First-principles data

Ti4Cu3Ag3 (Amm2)
functional: PBEsol
remark: not the ground state; doubtful: the cell and its end members may not have kept one structure
Ti$_{2}$Cu$_{3}$–Ti$_{2}$Ag$_{3}$ mixing energy (I4/mmm endmembers as reference): 49.55 meV per atom

Ti4CuAg5 (Amm2)
functional: r2SCAN+D3(BJ)-ATM
remark: doubtful: it includes the strain energy of another functional's geometry
Ti$_{2}$Cu$_{3}$–Ti$_{2}$Ag$_{3}$ mixing energy (I4/mmm endmembers as reference): 38.41 meV per atom